Computed values

Cs2TeO4 [I4/mmm] / PBEsol / ε(0) 19.8
B3P2As [Pmm2], at 16 GPa / PBEsol (remark: doubtful) / ε(0) 9.8
CaCN₂ (calcium cyanamide) [No. 122] / PBEsol / ε(0) 6.2
Cs₂MgSnTe₄ [No. 121] / PBEsol / ε(0) 9.5